Computed values

Calculations on TiNbCN [C2/m] with vdW-DF3-opt1 yield a near-Fermi-level density of states (DOS, window half-width ≈ 0.4 eV) of 0.390 states/eV per atom.
With GFN1-xTB (tight binding), we obtain for neutral C on the Ge site (site 4 of 4) in ordered Sn0.5Ge3.5C [I-4m2] (simulation box of 50 atoms) a near-Fermi-level density of states (DOS, window half-width ≈ 0.4 eV) of 0.257 states/eV per atom.